First-principles data

Formula & Case & Method & Remark & Result \\
\hline
gas-phase reaction Ru(cyclo[CHCHCHCHN])(EtCp) + Si(CH3)(OSiH3)3 → Ru(cyclo[CHCHCHCHN])(CH3) + Si(OSiH3)3(cyclo[C(CH2CH3)CHCHCHCH]) & second reactant: a molecular model of a methyl; surface modeled: a low-k organosilicate & ωB97X-D3(BJ) & - & transition-state entropy at 298 K and 1 bar (relative to the separated reactants, singlet path, step 2 of 2) -233.8 J/(mol K); zero-point contribution to the transition-state enthalpy (relative to the separated reactants, singlet path, step 2 of 2) 4.2 kJ/mol \\
amorphous phase of In-Ga-Zn-O with 10:1:1 cation stoichiometry & In atom (bonded to 5 O at 2.03 to 2.32 Å), defect-free, quenched sample 5 & DFT (r2SCAN) & such values missed their lab check, which had only other elements; a learned potential made the glass & quadrupole coupling C_Q of ¹¹⁵In 316 MHz; field-gradient asymmetry η 0.43 \\